crystal & symmetry & case & method & remark & result \\
\hline
F6GaLu & #148 & - & PBEsol & doubtful: two programs disagree under PBEsol & directionally averaged hole effective mass (harmonic mean) 4.831 m0; Voigt-Reuss-Hill Poisson ratio ν_VRH -0.117 \\
Cs3FH2 & #139 & - & PBEsol & - & directionally averaged hole effective mass (harmonic mean) 0.788 m0; optical transition energy (median) 8.175 eV; energy difference ΔE with respect to the Cmcm phase 1.15 meV per atom; VRH shear modulus G 8.63 GPa; isotropic Young's modulus in the Voigt–Reuss–Hill (VRH) scheme 21.50 GPa \\
WMoS3Se & - & sheet, +2% uniaxial strain in its plane, at right angles to a shortest lattice vector & GFN1-xTB (tight binding) & - & directionally averaged hole effective mass (harmonic mean) 1.221 m0; E_strain 3.382 meV per atom; uniaxial stress (tension positive) 1.729 N/m \\
BaHfN2 & #129 & - & r2SCAN & doubtful & directionally averaged hole effective mass (harmonic mean) 0.890 m0 \\
vacancy-ordered double perovskite cesium hexabromotellurate(IV) & - & - & PBEsol & - & directionally averaged hole effective mass (harmonic mean) 1.509 m0 \\
CsScMnBr6 & P312 & - & r2SCAN & doubtful & directionally averaged hole effective mass (harmonic mean) 4.456 m0 \\
As3Ga4In4P5 & #25 & - & PBEsol & - & directionally averaged hole effective mass (harmonic mean) 0.093 m0 \\
GaN3SiZn & #9 & - & PBEsol & - & directionally averaged hole effective mass (harmonic mean) 0.899 m0; optical transition energy (median) 8.141 eV \\
H8PbSr2 & #12 & - & OFR2 & doubtful & directionally averaged hole effective mass (harmonic mean) 4.612 m0 \\
AgF3Li2 & #164 & - & LDA & doubtful & directionally averaged hole effective mass (harmonic mean) 2.423 m0 \\
CdHfN2 & I41/amd & - & LAK & - & directionally averaged hole effective mass (harmonic mean) 0.607 m0 \\
C2H6Zn & P21/c & - & r2SCAN+D3(BJ) & doubtful & directionally averaged hole effective mass (harmonic mean) 2.454 m0 \\
Mg2C3 (dimagnesium tricarbide) & #58 & - & revTPSS & doubtful & directionally averaged hole effective mass (harmonic mean) 1.229 m0 \\
Cd3GeS3Te & #38 & (001) in-plane biaxial strain of -3% & PBEsol & - & directionally averaged hole effective mass (harmonic mean) 0.509 m0; E_strain 7.557 meV per atom; half-trace of the in-plane stress tensor (compression negative) -1.589 GPa \\
Pb6SSe4Te & #156 & - & PBEsol & doubtful: the gap is so narrow that the bands may be inverted & directionally averaged hole effective mass (harmonic mean) 0.103 m0 \\
tetragonal calcium titanium trioxide & - & uniaxial [110] strain of +1.5% & AM05 & doubtful & directionally averaged hole effective mass (harmonic mean) 1.917 m0 \\